Computed values

GFN1-xTB (tight binding) gives rock-salt GeC (Fm-3m) (+3% biaxial strain in the (001) plane) (remark: without LO-TO splitting) a highest-frequency Γ mode without LO–TO splitting of 42 cm^-1.
DFT (PBEsol) gives MgZrRuIn (P4mm) (+3% uniaxial strain parallel to [110]) a D(E) averaged from about 0.2 eV below to about 0.2 eV above EF of 0.471 states/eV per atom, a mean Fermi velocity ⟨vF⟩ of 4.365 10⁵ m/s, a strain energy per atom of 6.283 meV/atom and a uniaxial stress (+ tensile, − compressive) of 3.648 GPa.
DFT (PBEsol) predicts that AgAlO2 (P63/mmc) has a calculated bandgap of 1.57 eV. In experiments on AgAlO2 (orthorhombic β, Pna21), the band gap is 2.95 eV.
DFT-LDA predicts that a sheet of VS2 (+1.5% uniaxial strain in its plane, at right angles to a shortest lattice vector) has a D(E) averaged from about 0.2 eV below to about 0.2 eV above EF of 0.744 states/eV per atom, a DOS spin polarization near EF of -17.42 % and a maximum site-projected spin moment of 0.592 Bohr magnetons.
DFT (PBEsol) predicts that Cd2TiGeO6 (R3) has a calculated bandgap of 2.12 eV.
GFN1-xTB (tight binding) predicts that WMoSe4 (Pmma) (+2% biaxial strain parallel to (100)) has a strain energy per atom of 8.300 meV/atom and an average in-plane stress (σxx + σyy)/2 (tensile > 0) of 3.315 GPa.
PBE+D3(BJ) gives NbReS2Se2 (P-6m2) (-1.5% biaxial strain in the (0001) plane) a D(E) averaged from about 0.2 eV below to about 0.2 eV above EF of 0.789 states/eV per atom, a strain energy per atom of 6.445 meV/atom and an average in-plane stress (σxx + σyy)/2 (tensile > 0) of -3.351 GPa.
DFT (PBEsol) predicts that YSc3As4 (R-3m) has a heat of formation of -1.44 eV per atom.
revTPSS gives zirconium monotelluride (Fm-3m) a calculated bandgap of 0.00 eV.
r2SCAN meta-GGA gives LiMnF3 (P2_13) (remark: not the ground state) a maximum site-projected spin moment of 4.617 Bohr magnetons.
GW (G₀W₀@PBE) predicts that ScInN2 (R-3m) has a calculated bandgap of 2.66 eV.
CHGNet 0.3.0 (machine-learned potential) gives cesium hexafluorosilicate (Fm-3m) (10 GPa) a lowest zone-center optical phonon frequency (negative if imaginary) of 94.70 cm^-1.
DFT (PBE) predicts that BaSrPI (R3m) has a lowest zone-center optical phonon frequency (negative if imaginary) of 53.35 cm^-1.
GLLB-SC predicts that potassium hexabromoselenate (Fm-3m) (-1% biaxial strain parallel to (001)) has a calculated smallest valence-to-conduction band gap at the same k-point of 3.130 eV.
DFT (PBE) predicts that TaVS5 (I4mm) has a D(E) averaged from about 0.2 eV below to about 0.2 eV above EF of 0.591 states/eV per atom.
PBE+D3 predicts that rock-salt KCl (Fm-3m) has a B0 of 15 GPa. Experimentally, it has a bulk modulus of 17.4 GPa (ultrasonic).